DFT results

Task: estimate the r²SCAN+rVV10 result for monoclinic (P21/c) Hf0.5Zr0.5O2 with Sr on 6.25% of the cation sites and W on 6.25% of the cation sites (stress-free, one quasi-random Hf14Zr14Sr2W2O64 cell).
Answer: effective coordination number (ECN) of Sr 6.7, mean bond length around Sr 2.371 angstrom, effective coordination number (ECN) of Hf 6.6, mean bond length around Hf 2.126 angstrom, effective coordination number (ECN) of Zr 6.6 and mean bond length around Zr 2.140 angstrom